Task: estimate the r²SCAN result for Pt₃CuAl₂ (P3m1) (with the lattice vectors of Ni₃CuAl₂).
Answer: mean NN distance 2.397 angstrom and ⟨d_NN⟩ (Pt site, 12-fold coordination) 2.596 angstrom

Task: estimate the GGA-PBEsol result for V₂FeCo (P4/mmm) (with the lattice vectors of Ti₂FeCo).
Answer: mean NN distance 2.525 angstrom and ⟨d_NN⟩ (V site, 8-fold coordination) 2.533 angstrom

Q: What does r²SCAN give for Y₂Pt₄ZnPb₃ (P4̄m2) (with the lattice vectors of Y₂Pt₄ZnGa₃)?
A: The mean NN distance is 2.608 angstrom and the average first-shell bond length around the Pb site is 2.615 angstrom.

Task: estimate the r²SCAN result for CdPt₂Al (P4/mmm) (with the lattice vectors of MgPt₂Al).
Answer: mean NN distance 2.637 angstrom and ⟨d_NN⟩ (Cd site, 12-fold coordination) 2.889 angstrom

Task: estimate the HSE result for Ba5As2OSe (P4/mmm) (on the lattice of Ba5Sb2OSe).
Answer: mean NN distance 3.099 angstrom and ⟨d_NN⟩ (As site, 9-fold coordination) 3.656 angstrom

Task: estimate the r²SCAN result for ordered In₀.₅Ga₀.₅Bi (R3m) (with the lattice vectors of InGaSb₂).
Answer: mean NN distance 2.725 angstrom and ⟨d_NN⟩ (Bi site, 4-fold coordination) 2.753 angstrom

Task: estimate the HSE06+D3 result for SbSe2 (C2/m) (on the lattice of AsSe2) (remark: doubtful: the cell's symmetry or starting geometry may have kept it from a lower structure).
Answer: mean NN distance 2.493 angstrom and ⟨d_NN⟩ (Sb site, 3-fold coordination) 2.759 angstrom

Q: What does r²SCAN give for CrBiO₃ (Pm3̄m) (with the lattice vectors of TiBiO₃)?
A: The mean NN distance is 2.132 angstrom and the ⟨d_NN⟩ (Cr site, 6-fold coordination) is 1.969 angstrom.

Task: estimate the GGA-PBEsol result for Tl2CuMnCl6 (C2/m) (spins 120° spiral).
Answer: mean NN distance 2.589 angstrom

Q: What does r²SCAN give for Cu₂Al₉ (P2₁/c) (+4.5% [010]/[100] shear strain)?
A: The mean NN distance is 2.486 angstrom, the minimum first-shell distance around Al is 2.438 angstrom and the largest Al–ligand distance in the first coordination shell is 3.193 angstrom.

Q: What does r²SCAN give for TiMoAs₂ (Pmc2₁) (uniaxially strained by +2% along [001], zero transverse strain)?
A: The mean NN distance is 2.523 angstrom, the minimum first-shell distance around Ti is 2.515 angstrom and the largest Ti–ligand distance in the first coordination shell is 2.961 angstrom.

Task: estimate the r²SCAN result for TiAg (Pm3̄m) (with the lattice vectors of TiCo).
Answer: mean NN distance 2.587 angstrom and ⟨d_NN⟩ (Ag site, 8-fold coordination) 2.587 angstrom

Task: estimate the r²SCAN result for HfNi2Si2 (I4/mmm) (+1.5% uniaxial strain along [100], other dimensions held).
Answer: mean NN distance 2.379 angstrom, minimum first-shell distance around Hf 2.892 angstrom and largest Hf–ligand distance in the first coordination shell 3.069 angstrom

Q: What does GGA-PBEsol give for MnRh₂Pt₆ (C2/m) (with the lattice vectors of MnRh₂Ni₆)?
A: The mean NN distance is 2.469 angstrom and the ⟨d_NN⟩ (Pt site, 12-fold coordination) is 2.528 angstrom.

Task: estimate the r²SCAN result for Cr (Im-3m) (+4.5% shear strain between [001] and [110]).
Answer: mean NN distance 2.390 angstrom, minimum first-shell distance around Cr 2.390 angstrom and largest Cr–ligand distance in the first coordination shell 2.494 angstrom

Task: estimate the GGA-PBEsol result for ScPd₃ (Pm3̄m) (unit cell dimensions taken from CmPd3).
Answer: mean NN distance 2.890 angstrom and ⟨d_NN⟩ (Sc site, 12-fold coordination) 2.890 angstrom

Task: estimate the GGA-PBEsol result for BiAlB₂O₆ (C2) (+3.38% [100]/[010] shear strain).
Answer: mean NN distance 1.481 angstrom, minimum first-shell distance around B 1.344 angstrom and largest B–ligand distance in the first coordination shell 1.409 angstrom

Task: estimate the GGA-PBEsol result for Co4PdPt3 (Cm) (+0.75% shear strain between [100] and [010]).
Answer: mean NN distance 2.466 angstrom, minimum first-shell distance around Pt 2.574 angstrom and largest Pt–ligand distance in the first coordination shell 2.878 angstrom

Q: What does r²SCAN give for Zr₂FeSi₂ (C2/m) (uniaxially strained by -1.5% along [001], zero transverse strain)?
A: The mean NN distance is 2.448 angstrom, the minimum first-shell distance around Si is 2.239 angstrom and the largest Si–ligand distance in the first coordination shell is 2.882 angstrom.

Q: What does r²SCAN give for CaFeSb₂O₆ (R3) (with the lattice vectors of CaFeBi₂O₆)?
A: The mean NN distance is 2.095 angstrom and the ⟨d_NN⟩ (Sb site, 6-fold coordination) is 2.173 angstrom.

Task: estimate the r²SCAN result for V₃ZnN₂ (P6₃/mmc) (with the lattice vectors of Ti₃ZnN₂).
Answer: mean NN distance 2.180 angstrom and average first-shell bond length around the V site 2.078 angstrom

Q: What does GGA-PBEsol give for ZrB2C (R-3m) (on the lattice of UB2C)?
A: The mean NN distance is 1.737 angstrom and the average first-shell bond length around the Zr site is 2.658 angstrom.

Q: What does r²SCAN give for TiNbMo6 (P4/mmm) (+3% shear strain between [110] and [001])?
A: The mean NN distance is 2.714 angstrom, the minimum first-shell distance around Mo is 2.711 angstrom and the largest Mo–ligand distance in the first coordination shell is 2.773 angstrom.

Task: estimate the r²SCAN result for Pd₂B (Pnnm) (uniaxially strained by -2.4% along [010], zero transverse strain).
Answer: mean NN distance 2.104 angstrom, minimum first-shell distance around B 2.104 angstrom and largest B–ligand distance in the first coordination shell 2.108 angstrom